MoW₂Si₆ (space group Immm), (001)-oriented surface, 14.5 Å thick film / SevenNet-0 (machine-learned potential) / surface energy σ: 1.92 J m-2
Al₂CO (space group Ima2), chlorine dopant on an oxygen site (Cl(O)) (site 2 of 2), substitution level 1/8 / GGA-PBE / a-axis length: 6.493 Å / cell length b: 6.459 Å / c-axis lattice parameter: 9.275 Å / average nearest-neighbor distance at the 4-coordinate dopant site: 2.405 Å / relative change in mean atomic volume: 4.751 %
fcc Rh, (311)-oriented surface, 4.6 Å thick film / GGA-PBEsol / WF: 5.21 eV; vs measured: Rh (fcc, Fm-3m): work function 4.98 eV (298 K)
Nb₄SiTe₄ (space group Pbam), nanosheet, 1 monolayer / PBE+D3(BJ) (remark: doubtful: the gap is so narrow that the bands may be crossed or inverted) / calculated smallest valence-to-conduction band gap at the same k-point: 0.082 eV